Simulation summary

According to r2SCAN, the Mg₅In₃ (111) surface (Fmmm) has a surface energy per unit area of 0.69 J/m^2.
At the the RPA on the bulk modulus (on r2SCAN's orbitals) level, ThCr2Si2-type ScCo₂Si₂ shows a B_RPA of 162.4 GPa.
At the r2SCAN level, Ag₂F₅ (P-1) shows a maximum on-site magnetic moment of 0.43 μ_B and a net magnetization of 0.00 T.
At the r2SCAN+rVV10 level, diamond cubic silicon (Fd-3m) shows a net magnetic moment μ of 0.00 μ_B/atom.